Simulation summary

crystal, symmetry, system, theory, remark, γ_surf [J/m²]
FeMn, P4/mmm, "(101) surface, 15.8 Å film", MEAM (force field), -, 1.65
(11-20) Mn2SeTe surface, R3m, 4.2 Å film, PET-OMat-S (machine-learned potential), not the ground state, 0.28
(100) InPb4Te5 surface, I4/mmm, 4.5 Å film, r2SCAN+SOC, doubtful: it includes the strain energy of another functional's geometry, 0.18
(10-10) HfZr surface, R-3m, 3.7 Å film, PET-MAD-S 1.6 (machine-learned potential), -, 1.73
(110) B2 PtAl surface, -, 10.9 Å film, DFT (PBE), -, 0.98
fluorite-type PtAl2, Fm-3m, "(110) surface, 10.4 Å film", DFT (PBEsol), -, 1.52
ZrTiN, Pmn21, "(100) surface, 6.4 Å film", DFT (PBE), -, 2.21
(001) face-centered cubic Ir surface, -, 15.3 Å film, DFT (PBE), doubtful: it includes the strain energy of another functional's geometry, 2.79